Q: What does HSE06+D3 give for hexagonal HgO (+1% uniaxial strain along [11-20])?
A: The theoretical band gap is 2.69 eV.
Measurements on unstrained HgO (montroydite, Pnma) find a band gap of 1.9 eV.

Q: What does revM06 give for C24H15F6O8NS8 (P-1)?
A: The theoretical band gap is 1.97 eV.

Q: What does DSH give for C2N2O (Cmce)?
A: The theoretical band gap is 9.71 eV.

Q: What does HSE06 give for LiCsTeBr4Cl2 (C2) (at 8 GPa)?
A: The theoretical band gap is 2.80 eV.

Task: estimate the PBEsol+DMFT result for MoW6Al (P4/mmm).
Answer: theoretical band gap 0.00 eV

Q: What does HSE06 give for AuMgAs (P63/mmc)?
A: The theoretical band gap is 0.00 eV.

Q: What does r2SCAN give for Al2InSc4N7 (R-3m) (at 4.5 GPa)?
A: The theoretical band gap is 1.09 eV.

Q: What does rMS-RPBEl give for Sn2ZrHfSe8 (P-1)?
A: The theoretical band gap is 0.00 eV.

Task: estimate the rev-vdW-DF2 result for MnRhSe4 (C2/m).
Answer: theoretical band gap 0.00 eV

Task: estimate the r2SCAN result for ZnSnPb2Te4 (P4/mmm).
Answer: theoretical band gap 0.00 eV

Q: What does HSE06 give for Cu2Rh5 (Immm) (-1.2% uniaxial strain along [001])?
A: The theoretical band gap is 0.00 eV.

Task: estimate the DSH result for AsN9 (R-3) (on the lattice of SbN9).
Answer: theoretical band gap 5.95 eV

Q: What does r²SCAN+rVV10 give for Sn3CuO4 (P4mm) (+2% biaxial strain in the (001) plane)?
A: The theoretical band gap is 0.00 eV.

Q: What does ωB97X give for Ba2Sr2TiGeS8 (Pm)?
A: The theoretical band gap is 7.94 eV.

Q: What does WC give for NiAs-type ZrTe?
A: The theoretical band gap is 0.00 eV.

Task: estimate the HSE06 result for Ag6Cu3AlIn2 (C2/m).
Answer: theoretical band gap 0.00 eV